First-principles data

Formula, Space group, Case, Method, Remark, Result
AuCu₂Hf, "Pmmn, No. 59", Mössbauer signal from 197Au nuclei, r²SCAN, -, Au Mössbauer ΔE_Q 1.11 mm/s; EFG V_zz (Au) 10.1 ×10²¹ V/m²; gold electric field gradient (EFG) asymmetry parameter 0.44
InGaAlSb3, Imm2, In vacancy, DD-RSH-CAM, -, (2-/3-) defect level above the top of the valence band 0.76 eV; (2-/3-) defect level below the bottom of the conduction band 0.28 eV
IrPY, "P2₁3, No. 198", -, r²SCAN, -, EFG V_zz (Ir) 25.3 ×10²¹ V/m²; iridium electric field gradient (EFG) asymmetry parameter 0.00; Ir quadrupolar coupling constant C_Q (absolute value) 499 MHz; max. NQR freq. (Ir) 249 MHz
In₂AsP(110) contacted by W, -, -, r2SCAN with HSE06 band edges, this method failed a lab check: a barrier's change between two contacts on one III–V crystal; this method failed a lab check: a barrier's change between two nitrides or other such compounds on Si or Ge, n-type SBH -0.15 eV; p-type SBH 0.90 eV
Ag₂CdSe₂SnTe₂, "Fmm2, No. 42", -, r2SCAN+rVV10, -, root-mean-square displacement of tin atoms along a at 298 K 0.128 Å; root-mean-square displacement of tin atoms along b at 298 K 0.127 Å; r.m.s. amplitude of thermal vibration of Sn along the c-axis at T = 298 K 0.126 Å; root-mean-square displacement of tellurium atoms along a at 298 K 0.196 Å; root-mean-square displacement of tellurium atoms along b at 298 K 0.135 Å; r.m.s. amplitude of thermal vibration of Te along the c-axis at T = 298 K 0.142 Å
AsBaIr₂P, "I4mm, No. 107", Mössbauer signal from 193Ir nuclei, r²SCAN, -, Ir Mössbauer ΔE_Q -0.94 mm/s; EFG V_zz (Ir) -5.74 ×10²¹ V/m²; iridium electric field gradient (EFG) asymmetry parameter 0.61
FeGaO₆Te, "P3̄1c, No. 163", -, r2SCAN+SOC, -, orbital moment of Fe for c-axis magnetisation 0.015 μB; m_orb(Fe) for M ∥ [1 1̄ 0] 0.017 μB
NiOSSn, "P1̄, No. 2", -, r²SCAN, -, splitting between the top valence band and the next same-spin band 0.29 eV